Simulation summary

scalar-relativistic Hartree-Fock predicts that an isolated pair of neutral Ar and Sr atoms (lowest electronic state found, head-on collision, by centre-of-mass energy) (remark: not checked against measurements) has a r_min(E = 1000 eV) of 0.544 Å and a r_min(E = 3000 eV) of 0.3706 Å.
B3LYP-D4/C-PCM predicts that the first intermediate in the aqueous cleavage of the Si-N bond of Si(NH2)2-NH in the ring Si(NH2)2NH(SiH2NH) (a cluster model of silicon nitride) by HF (3 further explicit waters, etchant at 1 mol/L, associative path; at this point: adduct) has a Si–N(leaving group) distance of 1.845 Å, a Si–F bond distance (new bond) of 1.660 Å and an angle between the newly formed bond and the leaving-group bond of 96 deg.
hybrid DFT (HSE06) gives O vacancy with added S near the amorphous SiO2/amorphous InGaZnO4 interface (model 2) (at a depth of 2.3 Å in amorphous InGaZnO4 from interface 1) (remark: one site in one model; includes a wider rearrangement of the stack; not checked against measurements) a S binding energy at fixed charge state q = 0 (free-atom reference, positive = bound) of 4.59 eV.
r²SCAN+rVV10//PBE0-D3(BJ) gives the gas-phase reaction Si2H6 → SiH3SiH + H2 (remark: not checked against measurements) a reaction enthalpy at 298 K of 247.1 kJ mol⁻¹.
r²SCAN on r²SCAN+rVV10 geometries predicts that a C atom (in CO; bonded to O, and to 2 Ru of the surface) of reacted W(CO)6 (split into C4O4W (on Al and Ru) and 2 × CO (on Ru)) on bare RuAl(110) (coverage 1.00 per nm²) (remark: other products may be lower) has an atoms-in-molecules (AIM) charge on C in the ground state of 0.63 e, a QTAIM charge of C in the presence of the core hole, including the hole's charge of -0.02 e and a number of electrons gained by the adsorbate on core-hole formation from Bader analysis, which overestimates the charge transfer of 1.11.
LAK on r²SCAN geometries gives an O atom (bonded to 2 In and 1 Zn; 2.77 Å from the defect) at an O vacancy holding two H (charge 0; as two H on metals; the missing O was bonded to 1 In, 1 Ga and 1 Zn; nearest metals Ga at 1.7 Å, Zn at 1.8 Å, In at 2.7 Å, Zn at 2.8 Å and In at 3.5 Å) in amorphous InGaZnO4 of low density (5.24 g/cm³) (remark: such values missed their lab check; a learned potential made the glass; the sign means little, as η is near 1) a ¹⁷O quadrupole coupling constant (C_Q) of -5.33 MHz.
r²SCAN with semicore states gives an O atom (bonded to 3 In and 1 Zn at 2.11 to 2.23 Å) in amorphous multicomponent oxide with In, Ga and Zn cations in a mole ratio of 3:1:1 (no defects, quench #4) (remark: such values missed their lab check; a learned potential made the glass) a ¹⁷O quadrupole coupling constant (C_Q) of 2.40 MHz.
r²SCAN+rVV10 gives a freestanding (001)-oriented tetragonal HfO2 (P42/nmc) thin film with a thickness of 8 cation layers (indices referred to a 3.6 × 3.6 × 5.2 Å cell, in-plane lattice parameters optimized, as-cut areas used, clean surfaces) (remark: not checked against measurements; the film left that phase as it relaxed, and what it became depends on the search) an effective coordination number (ECN) in cation layer 1 from the surface, top and bottom averaged of 5.2, an effective coordination number (ECN) in cation layer 2 from the surface, top and bottom averaged of 6.3, an effective coordination number (ECN) in cation layer 3 from the surface, top and bottom averaged of 6.7 and an effective coordination number (ECN) in cation layer 4 from the surface, top and bottom averaged of 6.7.